Computed values

Q: What does PBE give for trigonal HgNPSi in P3m1 (uniaxially strained by -1.5% along [11-20])?
A: The strain energy is 1.537 meV/atom and the stress along the uniaxial loading direction (positive for tension) is -1.773 GPa.

Q: What does PBEsol give for CuPt-ordered In0.5Ga0.5As (+3.6% biaxial strain in (0001), no Poisson relaxation)?
A: The strain energy is 27.24 meV/atom and the mean biaxial stress (tension positive) is 4.499 GPa.